Simulation summary

r²SCAN+rVV10 gives the band of the Si-H stretch of SiH bonded to Ge and two Si (one mode per cell) at the reacting site after the step H* + H* → H2(g) (at two bonded surface atoms (Si-H and Ge-H)) on (110) surface of silicon covered by hydrogen atoms (simulation cell of 1.3 nm²) (remark: not checked against measurements; this method's intensities are noisy on Si and Ge, and weak ones by twofold or more; the product may have lower forms) an integrated IR absorption intensity per cell, polarised along the surface normal of 12 km/mol.

rev-vdW-DF2 gives the band of the rock of CH3 bonded to C (mixed with the antisymmetric N-C stretch of CH3 bonded to N; the highest in wavenumber of 4 such; one mode per cell) at the reacting site after the step O-H* + Mo(NtBu)2(NMe2)2 → O-Mo(NtBu)2(NMe2)* + HNMe2 on low-cristobalite SiO₂(101) (single-silanol coverage: 4.9 nm⁻²) (simulation cell of 1.6 nm²) (remark: not checked against measurements; the product may have lower forms) an integrated IR absorption intensity per cell, polarised along the surface normal of 0.3 km/mol.

rev-vdW-DF2 gives the band of the bend of OH bonded to two Al (the highest in wavenumber of 3 such; one mode per cell) at the reacting site after the step O-H* + SiMe3Cl → O-SiMe3* + HCl on hydroxylated α-Al2O3(0001), with 15.3 bridging OH per nm² (1.4 nm² cell) (remark: not checked against measurements; the product may have lower forms) an integrated IR absorption intensity per cell, polarised along the surface normal of 7.8 km/mol.

rev-vdW-DF2 gives the band of the skeletal bend at Mo bonded to five C and N (mixed with the skeletal bend at C bonded to Mo and O; 2 modes per cell) at the reacting site after the step Mo(CO)6 → Mo(CO)5* + CO on β-Si3N4(0001) with 6.0 NH2 and 6.0 NH per nm² (1.5 nm² cell) (remark: not checked against measurements; the product may have lower forms) an integrated IR absorption intensity per cell, polarised along the surface normal of 27 km/mol.

rev-vdW-DF2 gives the band of the Si-H stretch of SiH3 bonded to Si (3 modes per cell) at the reacting site after the step SiH2(g) + H* → SiH3* (at a surface Si atom at a step's edge; with very narrow terraces) on H-covered 4H-SiC(000-1) with bilayer steps (2.6 nm² cell) (remark: not checked against measurements; the product may have lower forms) an integrated IR absorption intensity per cell, polarised along the surface normal of 44 km/mol.